Calculated properties

## ScZrCoZn (P4mm)
PET-OMat-S (machine-learned potential) results
elastic modulus C$_{44}$: 38.05 GPa
ν$_H$: 0.335
polycrystalline longitudinal sound velocity: 4.810 km/s
polycrystalline transverse sound velocity: 2.394 km/s
Debye characteristic temperature from elastic data: 309.4 K

## YHf$_2$Rh$_3$ intermetallic (P4/mmm, No. 123)
PET-OMat-S (machine-learned potential) results
elastic modulus C$_{44}$: 41.56 GPa
ν$_H$: 0.363
polycrystalline longitudinal sound velocity: 4.140 km/s
polycrystalline transverse sound velocity: 1.917 km/s
Debye characteristic temperature from elastic data: 243.1 K

## ZnSnBi$_2$ intermetallic (I$\bar{4}$2d, No. 122)
HSE06 results
elastic modulus C$_{44}$: 26.44 GPa
ν$_H$: 0.281
polycrystalline longitudinal sound velocity: 3.025 km/s
polycrystalline transverse sound velocity: 1.669 km/s
Debye characteristic temperature from elastic data: 169.6 K

## Cd6S5Se (P31m)
PET-OMat-S (machine-learned potential) results
elastic modulus C$_{44}$: 14.94 GPa
ν$_H$: 0.352
polycrystalline longitudinal sound velocity: 3.950 km/s
polycrystalline transverse sound velocity: 1.886 km/s
Debye characteristic temperature from elastic data: 211.1 K

## TiNi$_2$Si$_2$ (titanium nickel silicide) (I4/mmm, No. 139)
MACE-MPA-0 (machine-learned potential) results
elastic modulus C$_{44}$: 89.67 GPa
ν$_H$: 0.292
polycrystalline longitudinal sound velocity: 6.985 km/s
polycrystalline transverse sound velocity: 3.788 km/s
Debye characteristic temperature from elastic data: 533.5 K

## Mg$_2$SrPAs (P3m1, No. 156)
PET-MAD-S 1.6 (machine-learned potential) results
elastic modulus C$_{44}$: 44.37 GPa
ν$_H$: 0.176
polycrystalline longitudinal sound velocity: 5.636 km/s
polycrystalline transverse sound velocity: 3.535 km/s
Debye characteristic temperature from elastic data: 401.1 K

## CoYBN (P4/nmm, No. 129)
MACE-MPA-0 (machine-learned potential) results
elastic modulus C$_{44}$: 99.07 GPa
ν$_H$: 0.274
polycrystalline longitudinal sound velocity: 7.158 km/s
polycrystalline transverse sound velocity: 3.993 km/s
Debye characteristic temperature from elastic data: 591.5 K

## TlLi$_2$PBr$_6$ (R$\bar{3}$, No. 148)
PET-OMat-S (machine-learned potential) results
elastic modulus C$_{44}$: 5.10 GPa
ν$_H$: 0.277
polycrystalline longitudinal sound velocity: 2.482 km/s
polycrystalline transverse sound velocity: 1.378 km/s
Debye characteristic temperature from elastic data: 145.4 K